First-principles data

## Mg3Pt3Al2 in Immm
PET-OMat-S (machine-learned potential) results
K_0: 97 GPa